DFT results

Crystal, Space group, System, Theory, Remark, Result
amorphous Ga-Zn-O with Ga:Zn = 5:1, -, "11 O atoms (those within 4 Å of the defect) at an O vacancy holding one H (charge -1; as H on metal; the missing O was bonded to 3 Ga; nearest metals Ga at 1.8 Å, Ga at 1.8 Å, Ga at 2.5 Å, Ga at 3.4 Å and Ga at 3.7 Å)", r²SCAN, "not checked against measurements; a learned potential made the glass; metals trap two of the electrons; without the cell's charged background, about 0.2 eV higher per unit of positive charge", average initial-state O 1s BE shift vs. the same atoms in the defect-free cell -0.05 eV
tetragonal hafnium silicate (HfSiO4), I41/amd, "defect pair of P replacing Si and P replacing Si, charge -1, spin 1/2, about C1 symmetry, nucleus: O with 1 P at 1.72 Å and 2 Hf at 2.11 to 2.12 Å, 1.72 Å from the atom with the most spin, the higher in isotropic coupling's size of 2 such", HSE, this charge is never the stable one, oxygen-17 hyperfine interaction tensor eigenvalue closest to zero -87.2 MHz; intermediate-magnitude principal value of the ¹⁷O hyperfine tensor -87.5 MHz; ¹⁷O A-tensor eigenvalue of largest magnitude -139 MHz; A_iso^core(¹⁷O) 12.5 MHz
Si diffusion along the coincidence interface of Ru(0001) with N-terminated TiN(111), -, "matched at 16:13 surface cells, rotated by 13.9°, TiN strained by 0.3% and 0.3%", GGA-PBEsol, the same calculation in r2SCAN missed its lab check; an idealized interface, "segregation energy from the Ru lattice interior, most stable bulk site as reference (negative = stable segregation) -0.62 eV"
an uncharged 180° domain wall in an SnS-type monolayer of GeSe, -, "at +2% strain along the armchair axis with the other axis held, started between two rows, two walls per 6 cells", DFT-LDA, "not checked against measurements; the wall may be at a saddle, and functionals differ widely", domain wall energy (negative if stripe domains are favored) 38.03 meV/Å; maximum polar displacement between domain walls normalized to the single-domain value 0.38
clean AlN(000-1)-2×2 with Al adatoms, -, "neutral P atom on N's site, 1.00 nm² cell", RPBE//r2SCAN+rVV10, r2SCAN+rVV10 missed its lab check, "ΔE(5 → 1, adatom-bearing site) for segregation between atomic layers (negative if favourable) -2.46 eV; surface segregation energy from the fifth atomic layer to a threefold site (negative if favourable) -1.86 eV; energy change on moving the solute from the fifth to the third atomic layer (negative if favourable) -1.53 eV"
N diffusion along the (20-21)[1-210] symmetric tilt grain boundary in hcp Ru, -, -, r²SCAN, this method missed its lab check, "segregation energy from the Ru lattice interior, most stable bulk site as reference (negative = stable segregation) -1.26 eV"
bare Si(001) slab with the (2×1) reconstruction, -, "band of the rock of SnH3 bonded to Ge (2 modes per cell) at the reacting site after the step SnH4(g) → SnH3* + H* (at neighbouring atoms of two dimers in one row (bare Ge and bare Ge)), 2.4 nm² cell", GGA-PBEsol, "not checked against measurements; the product may have lower forms; rough, from few k-points", in-plane infrared intensity I_x + I_y per cell 9.2 km/mol
S diffusion along the coherent interface of Cu(111) with two sheets of h-BN, -, "matched at 1:1 surface cells, rotated by 0°, BN strained by 0.7% and 0.7%", RPBE+D4, the same calculation in r2SCAN missed its lab check; an idealized interface, "segregation energy from the Cu lattice interior, most stable bulk site as reference (negative = stable segregation) -1.48 eV"
m-hafnium oxide, -, "defect pair of S replacing O and a vacancy on the Hf sublattice, charge -1, spin 1/2, on the O site with 3 Hf at a mean 2.08 Å, about C1 symmetry, nucleus: O with 1 S at 1.61 Å and 2 Hf at 2.12 to 2.32 Å, 1.61 Å from the atom with the most spin", DD-PBE0 on HSE06 geometries, this charge is never the stable one, isotropic hyperfine parameter a for ¹⁷O -9.61 MHz; anisotropic ¹⁷O hyperfine coupling constant b (A∥ = a + 2b) -16.7 MHz; quadrupolar coupling constant χ of oxygen-17 -9.46 MHz; spin density integrated over the atom's Voronoi cell 0.096 electrons
gas-phase reaction TaF4I + HI → TaF3I2 + HF, -, -, transition-state theory with Eckart tunneling on ωB97M-V//ωB97X-D3(BJ), this method missed its lab check on rates, "log10 per-collision reaction probability (HPL, 100 °C) -10.1; log10 per-collision reaction probability (HPL, 200 °C) -8.9; log10 per-collision reaction probability (HPL, 300 °C) -8.0; log10 per-collision reaction probability (HPL, 400 °C) -7.4"
"γ-InSe (R3m) with 3.12 % of the Se atoms substituted by N, i.e. 5.3×10²⁰ N per cm³", -, "bulk layered crystal, periodic array of neutral dopants, site beside 3 In (in its layer's upper half, along z), at the undoped r2SCAN+rVV10 lattice, site symmetry 3m, no spin-orbit coupling", TASK on r2SCAN+rVV10 geometries, "not checked against measurements; another form is close in energy, and other methods may prefer it; its carriers are neither clearly free nor bound; the valence band edge is ill-defined", theoretical mean in-gap impurity-band position ⟨E_IB⟩ − E_VBM (minority spin) 0.12 eV; theoretical lower edge of the spin-down (minority) in-gap impurity band relative to E_V 0.01 eV; theoretical E_top − E_VBM of the minority-spin in-gap impurity band 0.28 eV; degree of filling of the minority-spin dopant band in the forbidden gap 3 %; degree of localisation on N of the minority-spin impurity band in the gap 37 %; total projected weight on N's neighbors of the in-gap impurity states in the minority spin channel 10 %
(001) silicon with HfO2 over an interlayer of SiO2, -, Hf atom (bonded to 6 O at 1.98 to 2.44 Å; 2.5 Å from the defect's centre; 1.3 Å into the amorphous HfO2 from the SiO2/HfO2 interface nearest the channel's upper face) at an O vacancy (charge 0; 0.1 Å into the amorphous HfO2 from the SiO2/HfO2 interface nearest the channel's upper face) in a stack, r2SCAN ΔSCF on HSE06 geometries, atoms' shifts narrowly missed their lab check; one small model of the interface; includes a wider rearrangement of the stack; atoms move off their sites; a final state kept from drawing electrons into an empty level; the frozen core made Hf's shifts 21% too large in test molecules, Hf 4f XPS peak shift toward higher binding energy from the average position inside the amorphous HfO2 before the defect is introduced 0.25 eV
amorphous In-Zn-O with In:Zn = 5:1, -, "O atom (bonded to 3 In at 2.03 to 2.11 Å), defect-free, quenched sample 5", HSE06 on r2SCAN geometries, such values missed their lab check; a learned potential made the glass, ¹⁷O quadrupolar coupling constant C_Q 2.98 MHz
oxygen vacancy near the a-La2O3/a-SiO2 interface, -, "1.5 Å into the amorphous La2O3 from interface 2, at a site bonded to 4 La, Fermi level at the VBM of amorphous La2O3, against O2 molecules", r²SCAN, one site in one model; a nearby site is lower; a lower state of another sort isn't counted; not converged with the cell's size; not checked against measurements, E_form(q = +1) 3.52 eV
oxygen-vacancy–nitrogen complex near the interface of an amorphous ZrO2 film on amorphous Al2O3, -, 0.1 Å into the amorphous Al2O3 from interface 1, TASK, one site in one model; a metastable level in HSE06; the same calculation in HSE06 missed its lab check, thermodynamic charge-state transition energy (+2/+1) measured from the valence band top of amorphous ZrO2 1.10 eV; thermodynamic charge-state transition energy (+1/0) measured from the valence band top of amorphous ZrO2 1.36 eV
gas-phase dissociative ionization e⁻ + PtCl2(tmeda) → PtCl(tmeda) + Cl⁺ + 2 e⁻, -, tmeda: tetramethylethylenediamine, PBE0-D3(BJ)//ωB97X-D3(BJ), not checked against measurements, thermodynamic threshold (T = 0 K) 17.01 eV
unsupported 6-cation-layer ZrO2 (101) slab cleaved from the tetragonal P42/nmc phase, -, "indexed on a 3.6 × 3.6 × 5.2 Å cell, bare, doped with 1 Ca for Zr and 1 O vacancy per 45 Å² cell, dopants in the outermost cation layer", LDA on r2SCAN+rVV10 geometries, not checked against measurements, Ca solution energy with rock-salt CaO as the Ca source and monoclinic ZrO2 as the sink -1.236 eV per Ca; change in vacuum-level discontinuity on dopant incorporation (surface near the dopants minus remote surface) -0.53 eV
GaP (F-43m) with Te on 3.12% of the P sites (7.7×10²⁰ cm⁻³), -, "periodic array of neutral dopants, at the undoped r2SCAN lattice, no spin-orbit coupling", r²SCAN, the same calculation in HSE06 missed its lab check, theoretical dopant-induced band-gap change ΔE_g between host-derived band edges -0.038 eV
reaction Ru(acac)2(CO)2(g) + 6 AlH3(N(CH3)3)(g) → RuAl6(s) + 2 CH3CCC(CH3)O(g) + 6 N(CH3)3(g) + 2 CO(g) + 8 H2(g) + 2 H2O(g), -, acac: acetylacetonate, r2SCAN+rVV10//rev-vdW-DF2, "this method missed its lab check, putting depositions too far uphill", ZPE-uncorrected reaction energy (electronic energies only) 4.37 eV; reaction Gibbs energy at 200 °C with all gaseous species at partial pressures of 1 bar -4.77 eV; reaction Gibbs energy at 300 °C with all gaseous species at partial pressures of 1 bar -6.56 eV; reaction Gibbs energy at 400 °C with all gaseous species at partial pressures of 1 bar -8.35 eV
SiO2(101) surface (α-cristobalite) bearing 4.9 OH/nm² as single silanols, -, "reaction O-SiHMe2* + O3 → O-SiMe2(OOOH)* (oxidant's insertion; following O-H* + SiH2Me2 → O-SiHMe2* + H2; the grafted Si is bonded to one O of the surface), 1.63 nm² cell", transition-state theory on RPBE//r2SCAN+rVV10, not checked against measurements; one determinant describes ozone poorly, "log₁₀ of the rate of crossing the barrier from the gas, per free site, in s⁻¹, at p = 1 Torr and T = 100 °C 0.8; log₁₀ of the rate of crossing the barrier from the gas, per free site, in s⁻¹, at p = 1 Torr and T = 200 °C 1.1; log₁₀ of the rate of crossing the barrier from the gas, per free site, in s⁻¹, at p = 1 Torr and T = 300 °C 1.3; log₁₀ of the rate of crossing the barrier from the gas, per free site, in s⁻¹, at p = 1 Torr and T = 400 °C 1.5"
interstitial oxygen near the interface between amorphous HfO2 and the underlying amorphous In2O3, -, "6.9 Å into the amorphous In2O3 from interface 1, bonded to 2 O at charge +2, bonded to 4 In at charge -2", HSE, one site in one model, "net magnetic moment (spin only) in charge state 0 0.00 Bohr magnetons; shortest bond length of the O atom, to O, charge state 0 1.428 Å; IAO partial charge on O (charge state 0) -0.44 e"
ordered Hf0.5Zr0.5O2, Pc, "defect pair of La replacing Zr and a vacancy on the O sublattice, on the O site with 1 Hf + 2 Zr neighbours at a mean 2.11 Å, net spin 1 μB at charge +2 and 0 μB at charge +1", HISS, the host also self-traps holes; such values missed their lab check, "E_opt (vertical), hole photoionization to the valence band from charge +2 2.34 eV"
Mo(110) with half a monolayer of O adsorbed at three-fold hollows in a (2×1) pattern, -, "Cl atom (bonded to Hf, and to Mo of the surface) of intact adsorbed HfCp2Cl2, coverage 0.89 per nm²", RPBE ΔSCF on r2SCAN+rVV10 geometries, not checked against measurements, "core-level Cl 2p3/2 binding-energy shift (relative to Cl bonded to Hf in gaseous HfCp2Cl2, after adding the adsorbate-free surface's work function) -0.42 eV"
bare (111)-oriented platinum surface, -, "ordered monolayer of the carboxylic acid C9H18O2 (R-COOH → RCOO* + ½ H2, R = octyl), 5 molecules per nm², 1 per cell", r2SCAN+rVV10 on rev-vdW-DF2 geometries, this kind of calculation missed its lab check; such changes were mostly too negative, work function change upon coating -2.21 eV
amorphous In-Zn-O with In:Zn = 2:1, -, "O atom (bonded to 1 In and 3 Zn; 3.11 Å from the defect) at an O vacancy holding one H (charge -1; as H on metal; the missing O was bonded to 2 In and 2 Zn; nearest metals Zn at 1.8 Å, In at 1.8 Å, Zn at 2.3 Å, In at 2.3 Å and Zn at 3.3 Å)", r²SCAN, "not checked against measurements; a learned potential made the glass; the structure isn't a minimum in HSE06; it may ionize in a larger cell; metals trap two of the electrons, and in HSE06 such forms are almost never as stable as charge +1; without the cell's charged background, about 0.2 eV higher per unit of positive charge; with the core hole its sign may differ", "initial-state oxygen 1s core-electron binding energy minus its mean value in the film without defects 0.17 eV; initial-state contribution to the O 1s binding energy shift, referenced to the same atom with no defect present 0.00 eV"
sinoite (disilicon dinitride oxide), -, "defect pair of Al replacing Si and B replacing Si, charge +1, spin 3/2, about C1 symmetry, nucleus: Si with 1 O at 1.60 Å and 3 N at 1.70 to 1.77 Å, 3.45 Å from the atom with the most spin", PBEsol on HSE06 geometries, the isotropic part lacks core polarization, ²⁹Si a_iso 5.75 MHz; axial spin-dipolar term b of the ²⁹Si A-tensor (A∥ = a_iso + 2b) 0.12 MHz
GeSe2 in the amorphous state, -, "one N2 molecule, at one cell's bottleneck, centred 2.51 Å from the nearest atom of the undisturbed glass, closest contact N to Se 3.03 Å, at the transition state", r2SCAN+rVV10, "a learned potential made the glass; the top is approximate, as no saddle converged", net molecular charge (Bader) -0.07 e; molecular bond length d 1.113 Å; greatest distance moved by any atom of the glass 0.78 Å; energy cost of deforming the glass 0.38 eV
"Hf0.5Zr0.5O2:Ca,Ta (3.12 and 6.25 cat%, respectively) in the monoclinic P21/c phase", -, "stress-free, one quasi-random Zr15Hf14Ta2CaO64 cell", GGA-PBEsol, not checked against measurements, ε_∞ (mean) 5.16
bare monoclinic ZrO2(-111), -, "reaction ZnEt2 → ZnEt* + Et* (dissociative adsorption), 1.33 nm² cell", transition-state theory on HSE06-D3(BJ)//r2SCAN+rVV10, r2SCAN+rVV10 missed its lab check on barriers; a lower path may exist; the saddle may be that of another motion, log10 of the first-order rate constant in s⁻¹ for barrier crossing from the adsorbed state at 100 °C 4.3; log10 of the first-order rate constant in s⁻¹ for barrier crossing from the adsorbed state at 200 °C 6.2; log10 of the first-order rate constant in s⁻¹ for barrier crossing from the adsorbed state at 300 °C 7.4; log10 of the first-order rate constant in s⁻¹ for barrier crossing from the adsorbed state at 400 °C 8.2
amorphous In2O3, -, "O atom (bonded to 3 In; 2.58 Å from the defect) at an O vacancy holding one H (charge +1; as H on metal; the missing O was bonded to 4 In; nearest metals In at 2.3 Å, In at 2.4 Å, In at 2.5 Å, In at 2.5 Å and In at 3.0 Å)", r²SCAN, "not checked against measurements; a learned potential made the glass; without the cell's charged background, about 0.2 eV higher per unit of positive charge; with the core hole its sign may differ", "initial-state oxygen 1s core-electron binding energy minus its mean value in the film without defects -0.33 eV; initial-state contribution to the O 1s binding energy shift, referenced to the same atom with no defect present 0.19 eV"
NiSi, Pnma, "Br trapped at a vacancy of Si, Br next to 6 Ni and 2 Si", RPBE on rescaled r2SCAN geometries, "not checked against measurements; the small cell strains the interstitial, raising its energy", "interstitial Br–vacancy binding energy without zero-point correction (positive = attractive) 3.50 eV; Br–vacancy binding energy (relative to interstitial Br, positive for attraction, with r2SCAN ZPE correction) 3.50 eV"
"PtSSe(S-Pt-Se)/PtS2 on sliding AbC AbC → AbC BcA, PtSSe on top and its atoms listed from the bottom", -, "sites lettered from the bottom, anions in capitals, strained to a common lattice", DFT-LDA, not checked against measurements, cell parameter a 3.555 Å; change in electrostatic potential difference across the slab (vacuum above minus vacuum below) 22.8 mV; switchable out-of-plane polarization P_2D (half the absolute change in dipole per area) 0.101 pC/m; sliding activation energy out of AbC AbC stacking 131.33 meV per unit cell; areal sliding energy barrier out of AbC AbC stacking 11.998 meV/Å²; sliding barrier out of AbC BcA stacking 4.08 meV per unit cell